Computed values

monoclinic Tl4CdHgSe4 in P2/m, monoclinic by PET-MAD-S 1.6 (machine-learned potential) => volume 30.9 Å³ per atom
orthorhombic Rb3Li2I5 in Immm, orthorhombic by r2SCAN meta-GGA => volume 38.8 Å³ per atom
tetragonal Sc4SiSe3 in I4/mmm, tetragonal by SevenNet-0 (machine-learned potential) => volume 20.9 Å³ per atom
Ca2VIr3 in P63/mmc by PET-OMAD-S (machine-learned potential) => volume 17.2 Å³ per atom